rev-vdW-DF2 predicts that atomic I coadsorbed with a pre-existing Cl adlayer (8.7 atoms nm⁻²) on Si-terminated NiSi2(111) (1.15 nm² surface supercell) (remark: the surface itself rearranges; the layer rearranges into a higher form than its reference, and a lower one may exist) has a minimum bond length from adsorbed-species iodine to surface silicon of 2.47 Å. rev-vdW-DF2 gives atomic I adsorbed on Si-terminated tetragonal WSi2(112) precovered with 9.6 CO per nm² (1.24 nm² cell) (remark: the surface itself rearranges; the layer rearranges into a lower form than its reference; the layer has a lower arrangement that the search missed; the search may have missed a lower arrangement of the layer; may include a further rebuilding of the surface; the layer is metastable) a minimum bond length from adsorbed-species iodine to surface silicon of 2.50 Å.